fluorinated (001)-oriented m-HfO₂ slab with 7.6 bridge-bonded F atoms per nm², surface Hf atom (bonded to 4 O and 2 F, and to N of the adsorbate; 1.0 Å below the adsorbate-free surface's top heavy atom) beside intact adsorbed NH3, coverage = 0.95/nm2; r²SCAN ΔSCF on r²SCAN+rVV10 geometries (remark: its lab check passed, but had no case like this; one of several forms of this termination; the surface is metastable, as it has a lower form; its calibration, in a metal, may not carry over; less sure for a transition metal in a compound); EB(Hf 4f7/2) (adsorbate-free surface E_vac = 0, calibrated to one experimental line): 22.61 eV
CH₃OH on Ir(211) at an initial Cp coverage of 1.6 nm⁻², surface cell area 1.82 nm²; RPBE//rev-vdW-DF2 (remark: the same calculation in rev-vdW-DF2 missed its lab check on clean surfaces); binding energy to the surface (negative if bound): -0.07 eV
zircon (ZrSiO₄), N incorporated on the O sublattice neighboring P incorporated on the Si sublattice (N_O–P_Si), charge -1, spin 1/2, about C1 symmetry, nucleus: N with 1 P at 1.56 Å and 2 Zr at 2.11 to 2.21 Å, part of the defect, 4.37 Å from the atom with the most spin; r²SCAN on HSE06 geometries (remark: this charge is never the stable one; in a test radical the isotropic part was over 25% off the all-electron value); isotropic part of the nitrogen-14 hyperfine tensor: 0.68 MHz; dipolar hyperfine coupling T of ¹⁴N (A∥ = A_iso + 2T): 0.05 MHz
a-InGaZnO₄ (cooling rate 3 K/ps), O atom (bonded to 2 In and 2 Ga; 3.66 Å from the defect) at an O vacancy (charge +2; the missing O was bonded to 1 In, 1 Ga and 1 Zn; nearest metals In at 2.1 Å, Ga at 2.4 Å, Zn at 2.7 Å, Ga at 3.6 Å and Ga at 3.7 Å); HSE06 on r²SCAN geometries (remark: such values missed their lab check; a learned potential made the glass; includes a lasting rearrangement of the glass); electric quadrupole coupling constant C_Q of the O-17 nucleus: 4.01 MHz
reaction Rh(EtCp)(CO)2(g) → Rh(s) + cyclo[C(CHCH3)CHCHCHCH](g) + 2 CO(g) + 1/2 H2(g); ωB97M(2) with measured sublimation enthalpies (remark: the same calculation in ωB97M-V missed its lab check); 298 K reaction enthalpy: 2.21 eV
zinc blende GaP, Ga-on-P antisite defect (Ga_P), M_tot = 2 μ_B at q = 0, M_tot = 1 μ_B at q = -1; DD-r²SCAN (remark: the spin is unsure; such values missed their lab check); Franck–Condon shift dFC in charge state 0, from the geometry of charge state -1: 0.24 eV; Huang–Rhys factor for lattice relaxation after the charge-state change -1 → 0, evaluated in charge state 0: 12; effective phonon energy at charge 0, 0/-1 configuration coordinate: 19 meV; Franck–Condon shift dFC in charge state -1, from the geometry of charge state 0: 0.28 eV; Huang–Rhys factor for lattice relaxation after the charge-state change 0 → -1, evaluated in charge state -1: 12; effective phonon energy at charge -1, 0/-1 configuration coordinate: 22 meV
orthorhombic Ir1 Si1 [Pnma], vacancy-assisted Au migration, substitutional on the Ir site, paired with an Ir vacancy, b < a < c setting; RPBE on r²SCAN geometries (remark: not checked against measurements; an upper bound; activation energies built on it missed their lab check); Em along [010]: 2.83 eV; upper limit of the migration energy within the (001) plane: 3.01 eV; upper bound on the 3D migration barrier: 3.03 eV; highest saddle-point energy for solute jumps, relative to the most stable solute–vacancy pair: 2.51 eV
perovskite cell of 8 BaTiO₃ units with co-substitution of 2 Ba by Ca and 2 Ti by Zr, single SQS, zero stress, space group Cm; PBEsol (remark: not checked against measurements; its symmetry isn't settled; a negative frequency is imaginary); wavenumber of the lowest-lying optic mode at the Brillouin-zone centre (40-atom cell, no LO–TO splitting): -16 cm^-1; highest zone-centre optical phonon frequency in the 40-atom cell without LO-TO splitting: 821 cm^-1
amorphous In-Ga-Zn oxide (In:Ga:Zn = 2:1:1), Zn atom (bonded to 4 O; 3.18 Å from the defect) at an O vacancy with one H 2.6 Å away (charge -1; as H on metal; the missing O was bonded to 2 In and 2 Zn; the metals nearest to the vacant site are Zn at 1.6 Å, In at 1.9 Å, In at 2.1 Å, Zn at 2.5 Å and Zn at 3.5 Å); LAK on r²SCAN geometries (remark: such values missed their lab check; a learned potential made the glass; metals trap two of the electrons, and in HSE06 such forms are almost never as stable as charge +1; the sign means little, as η is near 1); ⁶⁷Zn quadrupole coupling constant (C_Q): -20.4 MHz
β-Si3N4(0001) with 6.0 NH2 and 6.0 NH per nm², reaction N-Ta(NMe2)4* + NH3 + NH3 → N-Ta(NH2)(NMe2)3* + HNMe2 + NH3 (co-reactant's ligand exchange; following N-H* + Ta(NMe2)5 → N-Ta(NMe2)4* + HNMe2; the grafted Ta is bonded to one NH of the surface), 1.50 nm² cell; transition-state theory on HSE06-D3(BJ)//r²SCAN+rVV10 (remark: r2SCAN+rVV10 missed its lab check on barriers); log10 surface reaction rate constant (s⁻¹, from the adsorbed state, 100 °C): -2.4; log10 surface reaction rate constant (s⁻¹, from the adsorbed state, 200 °C): 0.1; log10 surface reaction rate constant (s⁻¹, from the adsorbed state, 300 °C): 1.8; log10 surface reaction rate constant (s⁻¹, from the adsorbed state, 400 °C): 2.9
Se2 W1, recoiling W atom, 2H polytype, 6-fold Se-coordinated, 150-atom supercell at 0 K, r2SCAN+rVV10 lattice constants, recoil along [0.69 0.31 -1 -0.51], 31° from the nearest bond direction, impact parameter 1.3 Å to the Se atom 2.2 Å ahead, single trajectory at a 27.1 eV recoil; r²SCAN molecular dynamics; ΔE_pot at 96.69 fs (relative to the pristine crystal): 19.65 eV; ΔE_pot at 139.27 fs (relative to the pristine crystal): 18.52 eV; ΔE_pot at 209.97 fs (relative to the pristine crystal): 18.70 eV; ΔE_pot at 315.87 fs (relative to the pristine crystal): 16.71 eV; ΔE_pot at 476.4 fs (relative to the pristine crystal): 15.84 eV; ΔE_pot at 707.81 fs (relative to the pristine crystal): 14.99 eV
an extra Y atom in hydrogenated amorphous carbon (a-C:H) with 36% H, charge +1, Fermi level at mid-gap, mean over cells' lowest sites; HSE06 on r²SCAN geometries (remark: not checked against measurements; the glass is a bond-switching model; the glass settled further in some cells); solution energy relative to an isolated Y atom: -3.99 eV
RhSi [Pnma], free-standing 1.06 nm diameter [010] nanowire, 20 atoms per repeat, as Rh10Si10; r²SCAN (remark: magnetic here, unlike the bulk, perhaps spuriously; functionals differ widely on its moments; another spin state competes; another spin state is nearly tied, and may conduct very differently); density of states at the Fermi level: 0.570 states/(eV atom)
cubic Al1 As8 Ga7 [F4̄3m], Sr incorporated on the Ga sublattice (Sr_Ga), ordered alloy, 24g site, CN = 4 (As), mean bond 2.46 Å; HSE06 (remark: may be too deep; unreliable, as a larger cell changes the relaxation energy greatly; not checked against measurements); lattice reorganization energy λ (e⁻ capture, initial q = 0): 0.28 eV; ⟨ħω⟩ (e⁻ capture, initial q = 0): 16 meV
Hf1 O4 Zr1 [Pc], Mg incorporated on the Hf sublattice neighboring Ta incorporated on the Hf sublattice (Mg_Hf–Ta_Hf), polar orthorhombic phase, Hf and Zr in alternate (001) planes, charge 0, spin 1/2, about C1 symmetry, nucleus: O with 1 Hf at 2.06 Å and 2 Zr at 2.06 to 2.17 Å, 2.82 Å from the atom with the most spin; r²SCAN on HSE06 geometries; ¹⁷O quadrupolar coupling constant CQ: -1.30 MHz; net spin within the atom's Voronoi cell: 0.024 electrons
Y-substituted wurtzite AlN (33.3% cation-site substitution), biaxially strained (0%) (0001) film, single Al₃₂Y₁₆N₄₈ SQS, coherent polarization reversal through the layered hexagonal phase; LDA (remark: the same calculation in r2SCAN+rVV10 missed its lab check; real films switch at far lower fields); theoretical intrinsic coercivity from the steepest slope of the polarization-reversal path, forward: 27.9 MV/cm; Ec,int from the path's maximum slope, backward direction: 28.2 MV/cm